First-principles data

a free-standing (10-11) film of 8 cation layers cut from hexagonal (P-3m1) La2O3, indexed on a 3.9 × 3.9 × 6.1 Å cell, bare; r2SCAN+rVV10 (remark: not checked against measurements); surface energy (mean of both faces): 1.50 J/m^2; energy relative to the bulk hexagonal (P-3m1) phase: 319.5 meV per cation; absolute vacuum-level difference between the two surfaces: 0.01 eV
Pbcn Hf0.5Zr0.5O2 (001) slab in vacuum (6 cation layers), indexing cell: 5.0 × 5.7 × 5.2 Å, cation order: alternating Hf/Zr planes, adsorbates: none; HSE06 on r2SCAN+rVV10 geometries (remark: not checked against measurements); surface energy (mean of both faces): 1.58 J/m^2; excess energy over the monoclinic bulk crystal (space group P21/c): 548.1 meV per cation; ΔE_bulk of the parent phase relative to the m-phase (P21/c): 84.5 meV per cation; absolute vacuum-level difference between the two surfaces: 0.00 eV
unsupported (110) nanosheet comprising 6 cationic layers of t-HfO2 (P42/nmc), Miller indices refer to a 3.6 × 3.6 × 5.2 Å cell, 2 O per 26 Å² cell on each surface replaced by 2 F each; r2SCAN+rVV10 (remark: not checked against measurements; it may have no barrier to the lower form; only metastable); surface energy (mean of both faces, relative to the crystal and free HF and H2O at 0 K): -1.42 J/m^2; ΔE vs. bulk m-phase (P21/c) and free HF and H2O at 0 K: -255.8 meV per cation; E − E_min (E_min: lowest energy found for this film): 77 meV per cation; absolute vacuum-level difference between the two surfaces: 0.00 eV
NiSi2(221) slab, fluorite structure, unreconstructed, terrace ending in a whole Si-Ni-Si layer, vicinal to (111), second lowest-energy edge termination in PBEsol at midway chemical potentials, whose least coordinated atom is Ni with 4 neighbours, with 1 fewer Si atom per period than the crystal and its terraces would have; LDA on rescaled PBEsol geometries (remark: not checked against measurements); surface energy (chemical potentials midway between the pure elements' limits): 1.58 J/m^2